Compound, Case, Theory, Remark, E_V − E_F [eV], Depth of E_F below the CB edge [eV]
InAlP2 (P-4m2) with a substitutional Mg concentration of 6.8×10²⁰/cm³ (6.25% of In lattice sites), "ordered alloy, periodic array of neutral dopants, at the undoped r2SCAN lattice, no spin-orbit coupling", HSE06 on r²SCAN geometries, not checked against measurements, 0.220, 2.471